ScGe2SbTe5 [P3m1], substitutional Ga on the Ge site (site 2 of 2), 1 in every 8 substituted by LDA (remark: doubtful: it includes the strain energy of another functional's geometry) -> substitutional energy -0.04 eV
WVS2Se2 [P3m1], N substituting for S (next to 3 W), 1 in 8 by rev-vdW-DF2 -> substitutional energy 1.55 eV
InAlSc4N6 [C2], substitutional Si on the N site (site 1 of 3), 1 in every 24 substituted by LDA (remark: doubtful: it includes the strain energy of another functional's geometry) -> substitutional energy 7.76 eV
rock-salt TiN [Fm-3m], C substituting for N, 1 in 16 by revTPSS (remark: doubtful: it includes the strain energy of another functional's geometry) -> substitutional energy 1.43 eV
V2MoO8, Ti substituting for V (site 2 of 2) in a sheet, 1 in 6 by PBE -> substitutional energy 0.66 eV
silicon carbide (SiC) [I-4m2], substitutional Bi on the Si site, +0.5% (001) epitaxial strain, dopant fraction 1/16 by SevenNet-0+D3(BJ) (machine-learned potential) -> substitutional energy 4.88 eV
In5GaN4As2 [P31m], Si substituting for As, 1 in 6 by PBEsol+D3 (remark: doubtful: it includes the strain energy of another functional's geometry) -> substitutional energy 1.59 eV
MoTiN2 [P-6], substitutional W on the Mo site (site 1 of 3), 1 in every 9 substituted by LDA (remark: doubtful: it includes the strain energy of another functional's geometry) -> substitutional energy 0.07 eV
SiGe [R-3m], substitutional As on the Ge site (next to 4 Ge), 1 in every 16 substituted by PET-OMAD-S (machine-learned potential) -> substitutional energy 0.41 eV
NbTaC2 [R-3m], substitutional W on the Nb site, 1 in every 7 substituted by WC (remark: doubtful: it includes the strain energy of another functional's geometry) -> substitutional energy 1.63 eV
Ga3PtY [I-4m2], substitutional Al on the Ga site (5-fold site), 1 in every 15 substituted by PBEsol -> substitutional energy -0.02 eV
Zn2PBr [P3m1], substitutional As on the P site, 1 in every 9 substituted by PBE -> substitutional energy 0.20 eV
Al6P5N [P31m], substitutional O on the P site (site 1 of 2), 1 in every 15 substituted by PBE (remark: doubtful: it includes the strain energy of another functional's geometry) -> substitutional energy -1.76 eV
LiAuS [Fddd], Cd substituting for Li, 1 in 8 by PBE+D3(BJ) (remark: doubtful: it includes the strain energy of another functional's geometry) -> substitutional energy 2.80 eV
SiGe3 [P-4m2], substitutional P on the Si site, 1 in every 8 substituted by r2SCAN+rVV10 (remark: doubtful: it includes the strain energy of another functional's geometry) -> substitutional energy 0.74 eV
mercuric sulfate (HgSO4), substitutional Al on the Hg site in a sheet, 1 in every 4 substituted by MS2 (remark: doubtful: it includes the strain energy of another functional's geometry) -> substitutional energy -5.20 eV